First-principles data

crystal  space group  system  theory  unit-cell parameter a [Å]  unit cell dimension b [Å]  unit-cell edge length c [Å]  mass density [g/cc]  mean nearest-neighbour (NN) spacing [Å]  minimum first-shell distance around O [Å]
Sc2Si4O11  P-1  at 1.5 GPa  r2SCAN+D3(BJ)  5.264  5.274  9.667  2.653  1.661  1.619